an extra hydrogen atom in an interstitial position near the boundary between SiO₂ (amorphous) and MoS₂ (monolayer) (0.4 Å into the monolayer MoS2 from interface 2, bonded to 1 O at charge +1, bonded to 1 S at charge -1, Fermi level at the VBM of monolayer MoS2, against H2 molecules) was studied in HSE06+D3(BJ) (remark: one site in one model; not checked against measurements), where its defect formation energy E_f for q = 0 equals 1.45 eV.

pyridine adsorbed on Ge(111), with one H on each top Ge atom (coverage 0.80 per nm², intact) was studied in ωB97M-V//r2SCAN+rVV10 (remark: not checked against measurements), where its adsorption energy E_ads (negative = exothermic) equals -0.38 eV.

A Ga atom (bonded to 4 O; 3.52 Å from the defect) at an O vacancy (charge 0; the missing O was bonded to 3 Ga; nearest metals Ga at 1.5 Å, Ga at 1.5 Å, Ga at 2.4 Å, Ga at 2.9 Å and Ga at 3.3 Å) in amorphous Ga-Zn oxide (Ga:Zn = 5:1) was studied in DFT-r2SCAN (remark: such values missed their lab check; a learned potential made the glass), where its nuclear quadrupole coupling constant C_Q of ⁷¹Ga equals -12.4 MHz and its ηQ equals 0.65.

Within binary-encounter-Bethe (BEB) theory on Hartree-Fock orbitals with an ωB97M-V threshold, gaseous FeCpEt(CO)2 (name: dicarbonyl(cyclopentadienyl)(ethyl)iron) (remark: not checked against measurements) is found to have a 8 eV total electron ionisation (EI) cross-section of 0.0534 Å², a 10 eV total electron ionisation (EI) cross-section of 0.522 Å², a 12 eV total electron ionisation (EI) cross-section of 1.53 Å², a 15 eV total electron ionisation (EI) cross-section of 3.20 Å², a 20 eV total electron ionisation (EI) cross-section of 7.23 Å² and a 30 eV total electron ionisation (EI) cross-section of 14.5 Å².

Within DFT-HSE06, a Li-for-In substitution in InAl₇N₈ (Cm, No. 8) (atomically ordered alloy, each species in equilibrium with its pure elemental phase) (remark: not checked against measurements) is found to have a formation energy (EF = Eg/2) of 1.02 eV, an energetically most favorable charge state, Fermi level halfway between VBM and CBM of -2 e, a ΔEf(q = +4) with the Fermi energy at the VBM of 1.93 eV, a ΔEf(q = +1) with the Fermi energy at the VBM of 2.14 eV, a ΔEf(q = 0) with the Fermi energy at the VBM of 2.66 eV and a ΔEf(q = -1) with the Fermi energy at the VBM of 3.78 eV.

Within PBEsol ΔSCF on r2SCAN+rVV10 geometries, an N atom (in C6H18HfN3; bonded to 2 C and Hf) of the adsorbed product of the step Hf(NMe2)4 → Hf(NMe2)3* + NMe2* on pristine β-Ga₂O₃(010) (surface concentration Γ = 0.73 nm⁻²) (remark: its lab check passed, but had no case like this; the surface is metastable, as it has a lower form; the product may have lower forms) is found to have a BE(N 1s) relative to E_vac of the surface prior to adsorption (single-line experimental calibration) of 404.07 eV.

Within r2SCAN+rVV10, the reaction Al-N-H* + AlMe3 → Al-N-AlMe2* + CH4 (next cycle's ligand exchange; following N-H* + AlMe3 → N-AlMe2* + CH4 and then N-AlMe2* + NH3 → N-AlMe(NH2)* + CH4 and then N-AlMe(NH2)* + NH3 → N-Al(NH2)2* + CH4; the grafted Al is bonded to one N and two NH2 of the surface) on β-Si₃N₄(0001) (NH₂: 6.0/nm², NH: 6.0/nm²) (simulation cell of area 1.50 nm²) (remark: not checked against measurements) is found to have an adsorption energy E_ads of the reactant (negative = exothermic) of -1.80 eV.

Within HSE06//r2SCAN+rVV10, the reaction HF(g) → HF(surface, split or whole) on low quartz SiO₂(0001) with 9.7 F per square nanometre plus 2.8 adsorbed HF per square nanometre (cell area 1.44 nm²) (remark: not checked against measurements; a rebuilt layer, which a real surface needn't reach) is found to have a mean ΔE_rxn from zero up to this coverage of -0.43 eV and a mean differential reaction energy over the coverage step from 1.4 per nm² to this coverage of -0.48 eV.

breakdown of RuCl₂(CO)₃* into RuCl₂(CO)₂* and CO* on an Ru(0001) surface carrying a preadsorbed Si layer of 11.8 atoms per nm² (A = 1.02 nm²) was studied in rev-vdW-DF2 (remark: the layer has a lower arrangement that the search missed; the barrier may be too high, as the path starts above the reactants' lowest state; the surface itself rearranges; the layer rearranges into a lower form than its reference), where its length of the breaking Ru-C bond in the transition state equals 2.87 angstrom, its absolute value of the transition-state imaginary frequency, frozen slab equals 123 cm-1, its q_Bader(ads) at the TS equals -1.60 e and its E_ZPE(TS) − E_ZPE(IS) equals -0.04 eV.

the vapor-phase ligand metathesis of Ta(CH₃O)₂(CH₃)₃ with Al(CH₃)₃ giving Ta(CH₃O)(CH₃)₄ and Al(CH₃O)(CH₃)₂ was studied in ωB97X-D3(BJ), where its Ta–O interatomic distance for the bond that reacts in the first reactant equals 1.89 angstrom, its MBO(Ta–O) for the reacting bond in the first reactant equals 1.12, its Hirshfeld charge q_Ta in reactant 1 equals 0.74 e, its d(Al–C) of the reacting bond in the second reactant equals 1.96 angstrom, its Al-C Mayer BO (reacting bond, reactant 2) equals 1.05 and its Hirshfeld charge of the aluminum atom in the second reactant equals 0.59 e.

N trapped at a vacancy of V in VSi2 (P6222) (N next to 4 Si, including the vacancy's formation, N taken from NH3 with release of H2, removed V referred to the pure element) was studied in PBEsol on rescaled r2SCAN geometries (remark: not checked against measurements), where its dissolution energy neglecting zero-point vibrations equals 5.26 eV and its energy of solution corrected for zero-point vibrations using r2SCAN frequencies equals 4.84 eV.

layered hexagonal (held flat) ZnO with Li on 8.33% of the cation sites and compensating vacancies on 4.17% of the O sites (stress-free, one quasi-random Zn44Li4O46 cell) was studied in DFT (LDA) (remark: the same calculation in HSE06 missed its lab check), where its calculated bandgap (counting any defect levels) equals 0.77 eV.